DFT results

DFT (r2SCAN) predicts that cubic Pd₇Mo (No. 225) has an E_f of 0.01 eV atom⁻¹.
HSE06+D3 predicts that chalcopyrite ZnGeP2 (I-42d) has a calculated smallest direct band-gap energy Eg,dir of 1.97 eV, a density of 4.28 g/cm^3 and an E_hull (compound itself excluded from the hull) of -50 meV atom⁻¹. In the lab, ZnGeP2 (I-42d) shows a smallest direct gap of 2.37 eV (chalcopyrite, 300 K, A transition, pseudodirect material) and a density of 4.17 g/cm³ (chalcopyrite).
hybrid DFT (HSE06) predicts that tetragonal Al₂BeS₄ (No. 121) has a calculated smallest direct band-gap energy Eg,dir of 4.00 eV, a density of 2.36 g/cm^3 and an E_hull (compound itself excluded from the hull) of -3 meV atom⁻¹.
r2SCAN with the coupling to phonons predicts that monoclinic Cu₂Ca₅ (No. 15) has a γ (r2SCAN, with SOC correction if any) of 16.75 mJ/(mol K²).
DFT (r2SCAN) gives orthorhombic PtGeS (No. 29) a density of 9.70 g/cm^3, an E_hull (compound itself excluded from the hull) of -213 meV atom⁻¹ and a cohesive energy Ec of 4.85 eV atom⁻¹.
DFT (r2SCAN) gives a (201̄)-oriented surface of monoclinic Ga₃RhCa₃ (No. 12) an E_vac − EF of 2.61 eV.
DFT (r2SCAN) predicts that a (120)-oriented surface of cation-ordered orthorhombic TiZnN₂ has a specific surface energy of 1.75 J/m^2.
hybrid DFT (HSE06) gives 2H-MoTe2 (P63/mmc) a conduction-band DOS effective mass from HSE06 of 1.74 mₑ, an electron Fermi-surface complexity factor calculated with the HSE06 hybrid functional of 6, a HSE06 electron effective mass along the lightest direction of 0.52 mₑ, a largest principal electron effective mass (HSE06) of 0.53 mₑ, a min[E_CB2(k) − E_CB1(k)] for k near the CBM (HSE06) of 0.06 eV and an assured Nv*K* for electrons (HSE06) of 6.
DFT (r2SCAN) gives a (001)-oriented surface of monoclinic CaGe₃Se₄ (No. 6) (remark: may be polar) a specific surface energy of 0.19 J/m^2.
DFT (r2SCAN) gives tetragonal FeMoTa₄ (No. 123) a magnetic moment of 0.00 Bohr magnetons per atom.
DFT (r2SCAN) gives a (101̄2)-oriented surface of hexagonal Sc₃PbN₂ (No. 194) an E_vac − EF of 3.13 eV.
DD-r2SCANH gives monoclinic ScB₃O₆ (No. 5) an energy by which the lowest direct gap exceeds the band gap with the DD-r2SCANH functional of 0.34 eV.